Calculated properties

| formula | space group | method | remark | result |
|---|---|---|---|---|
| Cd2GaSbO6 | R3 | r²SCAN | - | hull distance 35 meV/atom; cohesive energy Ec 4.05 eV/atom; density ρ 7.47 g/cm3; heat of formation with spin-orbit effects included -1.587 eV/atom |
| Ag5Ge2O6 | P-31m | r²SCAN | - | K0 157 GPa |
| Zr3MnRh2 | Cmmm | r²SCAN | - | first-neighbor distance r(Zr–Mn) 2.75 angstrom; first-neighbor distance r(Zr–Rh) 2.83 angstrom |
| YNiSb | F-43m | GW (G0W0@r²SCAN) | - | Z_VBM 0.77; quasiparticle renormalization factor Z at the CBM 0.71 |
| ordered Sc0.125Ga0.875N | Cm | r²SCAN | - | conduction-band effective mass at 18° from the a axis 0.21 m_0; me*[010] 0.21 m_0; effective electron mass at 18° to the ab-plane normal 0.22 m_0 |
| HfNF | R-3m | r²SCAN shifted to the HSE06 gap | - | long-wavelength index of refraction 2.25; ε∞ 5.08; refractive index n (λ = 589 nm) 2.31; long-wavelength birefringence 0.108; birefringence (λ = 589 nm) 0.118; Abbe number (νd) 29 |
| Mg3Rh2In7 | C2/c | r²SCAN | - | theoretical energy band gap 0.00 eV |
| La2Au4InGe3 | P-4m2 | r²SCAN | - | 400–700 nm absorption cross section per volume of a sphere in water in the small-particle limit 15 μm²/μm³; 700–1350 nm absorption cross section per volume of a sphere in water in the small-particle limit 6.1 μm²/μm³ |
| La3Au2Sn2 | C2/m | r²SCAN | metallic, and in good metals electrons carry most of the heat | K/μ 2.53; longitudinal wave speed cL 3.44 km/s; S-wave velocity VS 1.75 km/s; mean acoustic wave velocity 1.96 km/s; θD 189 K; κ_min 0.41 W/(m·K) |
| SrPd3In3 | P63/m | r²SCAN | - | magnitude of e²qQ/h at the Pd site 158 MHz; position of the highest-frequency peak in the palladium NQR spectrum 47.3 MHz; zz component of the In electric-field-gradient tensor in its principal axis system 14.8 ×10²¹ V/m²; ηQ(In) 0.34; magnitude of e²qQ/h at the In site 276 MHz; position of the highest-frequency peak in the indium NQR spectrum 45.5 MHz |
| Sc2RhGa2 | C2/m | r²SCAN | - | modulus of elasticity in shear 31.4 GPa; modulus of elasticity 85.5 GPa; negative ratio of transverse to axial strain 0.36; density ρ 6.03 g/cm3; bulk modulus 103 GPa; elastic anisotropy index Aᵁ 5.1 |
| BaMnZnP | P4/nmm | r²SCAN+rVV10 | - | first-neighbor distance r(Mn–P) 2.43 angstrom; first-neighbor distance r(Zn–Zn) 2.81 angstrom; first-neighbor distance r(Ba–P) 3.29 angstrom |